DFT results

r2SCAN+SOC predicts that a (110)-oriented surface of tetragonal HfTi₃ intermetallic (P4/mmm) (6.4 Å slab) has a work function of 3.99 eV.

PET-OMat-S (machine-learned potential) gives the (111) Cu3Au-type MnNi₃ surface (4.1 Å slab) a surface energy per unit area of 2.01 J m-2.

PBE gives a (010)-oriented surface of orthorhombic Ta₂O₅ (tantalum pentoxide) (Cmmm) (19.5 Å slab) an E_vac − E_CBM of 4.60 eV. Experiment gives Ta2O5 (phase not stated) an electron affinity of 3.3 eV.

WC gives monoclinic Hf₃Zr₅C₂N₆ (Pm) (remark: doubtful: it includes the strain energy of another functional's geometry) an E_f of -1.72 eV/atom.

r2SCAN gives the (110) surface of zinc-blende GaP (F-43m) (15.4 Å film) (remark: doubtful: it includes the strain energy of another functional's geometry) a surface energy per unit area of 0.91 J m-2. In experiments on the (110) surface of GaP (F-43m), the surface energy is 1.5 J/m² (single crystal, (110) face, indentation bend fracture).

r2SCAN predicts that orthorhombic indium aluminum gallium antimonide (InAlGa₂Sb₄) (Pmm2) has a conduction-band effective mass of 0.03 m_0.

r2SCAN predicts that a (100)-oriented surface of orthorhombic TaMo intermetallic (Cmmm) (11.3 Å slab) has a surface energy per unit area of 3.48 J m-2.

PBE gives a Hg-on-Al substitution in orthorhombic aluminum gallium hydride (AlGaH₆) (Imma) (on 1 of 4 sublattice sites) a lattice parameter a of 6.673 angstrom, a lattice constant b of 6.648 angstrom, a lattice constant c of 9.453 angstrom, a mean distance between the dopant and its 6 nearest neighbours of 1.893 angstrom and an atomic volume change ΔΩ/Ω_0 of 5.921 %.

PBE gives tetragonal yttrium cobalt germanide (YCo₂Ge₂) (I4/mmm) a near-Fermi-level density of states (DOS, window half-width ≈ 0.2 eV) of 0.595 states/eV per atom.

MACE-MPA-0 (machine-learned potential) gives Cd2SiO4 (Pbam) an E_f of -1.78 eV/atom.

MACE-MPA-0 (machine-learned potential) gives tetragonal TaNbRu₂ intermetallic (P4/mmm) a lowest optical-branch frequency at the BZ center (negative for an imaginary mode) of 74.59 cm⁻¹.

LDA gives monoclinic hafnium vanadium sulfide (HfVS₄) (P2/m) (remark: doubtful: it includes the strain energy of another functional's geometry) an E_f of -1.28 eV/atom.

PBE gives a (100)-oriented surface of tetragonal TiAg intermetallic (P4/nmm) (5.7 Å slab) (remark: doubtful: it includes the strain energy of another functional's geometry) a surface energy per unit area of 1.55 J m-2.

PBEsol predicts that Ag2PtH4 (I4/mmm) has a mean atomic volume of 10.5 A^3/atom.

PBEsol gives a (100)-oriented surface of orthorhombic NbMo intermetallic (Cmmm) (6.5 Å slab) a calculated electronic band gap of 0.00 eV.

PBEsol predicts that the neutral Sb vacancy (next to 2 S, 3 Se and 1 Te) in a sheet of Sb₄SSe₂Te₃ (simulation box of 20 atoms) has a z_max − z_min of the atomic positions of 7.419 angstrom, an average outward breathing displacement of the defect's nearest neighbours of 0.119 angstrom and a greatest distance moved by any host atom of 0.376 angstrom.